DFT-HSE06 run on AuBaGaLa (F-43m, no. 216) finished: lowest zone-centre optic mode frequency (negative when imaginary) = 46.76 1/cm
DFT-PBEsol run on TiPdAl5 (P4/mmm) finished: D(E) averaged from about 0.2 eV below to about 0.2 eV above E_F = 0.498 states/eV per atom, shear modulus (VRH average) = 56.41 GPa, aggregate Young's modulus Y (VRH) = 145.5 GPa, single-crystal elastic constant C11 = 204.6 GPa, single-crystal elastic constant C12 = 47.09 GPa, single-crystal elastic constant C13 = 87.19 GPa
SevenNet-0 (machine-learned potential) run on Hg2Pb4S3Se2Te (C2, no. 5) (remark: doubtful: it relaxed to a cell whose proportions differ from the given one's by over 8%; without LO-TO splitting) finished: highest-frequency Γ mode without LO–TO splitting = 240 1/cm
r²SCAN+D3(BJ)-ATM run on BiTeF (P63mc) finished: lowest zone-centre optic mode frequency (negative when imaginary) = 10.82 1/cm, orientationally averaged electronic relative permittivity ε_r,∞ = 8.389, isotropically averaged refractive index n(λ → ∞) = 2.896